Computed values

rhombohedral CrTi3HfC5 (R3m), -0.75% biaxial strain in the (0001) plane | DFT-r2SCAN | V/N: 10.1 Å^3/atom